First-principles data

* Li₃Sc₃Ag₃Al₂Ga (Imm2), under biaxial strain of -0.5% in the (001) plane: GGA-PBEsol energy relative to the unstrained structure 0.289 meV/atom, mean in-plane stress σ_∥ (positive = tensile) -0.569 GPa
* MnCo₂AuN (P4/mmm): optPBE-vdW net magnetization 1.21 μB per atom